{"formula": "tetragonal ordered BeSe0.5S0.5", "sg": "I-42d", "xc": "diffusion Monte Carlo on cohesion (with LDA's fixed nodes)", "DMC cohesive energy [eV per atom]": 4.18}
{"formula": "trigonal Ti4C3S", "sg": "P3m1", "case": "NSP calculation", "xc": "DFT (r2SCAN)", "volume [Å3/atom]": 11.3}
{"formula": "hexagonal U2Mn", "sg": "P6/mmm", "xc": "DFT (r2SCAN)", "volume [Å3/atom]": 17.2}
{"formula": "orthorhombic NaFeSiF7", "sg": "Imma", "case": "element: Na", "xc": "DFT (r2SCAN)", "energy relative to competing phases after complete removal of sodium [meV per atom]": 65}